First-principles data

| formula | case | method | remark | result |
|---|---|---|---|---|
| melt-quenched amorphous Si24.6B5.3Y5.3O64.9 | - | r²SCAN+rVV10 | a learned potential made the glass | dielectric constant (electronic part) 2.42; static dielectric constant 5.61 |
| amorphous tungsten-nickel-aluminum (52 at.% W, 37 at.% Ni and 11 at.% Al) | - | r2SCAN meta-GGA | a learned potential made the glass | gravimetric density 14.359 g/cm3; mean number of nearest neighbours 12.359; avg. bond length 2.700 angstrom; formation energy 0.141 eV atom⁻¹ |
| amorphous Ga66Sn19Si15 oxide | - | r2SCAN meta-GGA | a learned potential made the glass | static dielectric constant 10.631 |
| melt-quenched amorphous GeO2 | In_Ge, mean value for the sites sampled | HSE06 hybrid DFT | this method missed its lab check; a learned potential made the glass; only 1 of 6 sites gave a value | vertical trap level above the valence band edge for q = -2 → -1 4.22 eV; vertical CTL (-2 → -1) depth from the CBM 1.19 eV |